Task: estimate the r²SCAN+rVV10 result for K2LiSrCl5 in Cmc21.
Answer: energy separation ΔE to the next valence band 0.00 eV

Task: estimate the r²SCAN+rVV10 result for monoclinic Cs2Sn3Sb2S10 in P21/c.
Answer: energy separation ΔE to the next valence band 0.00 eV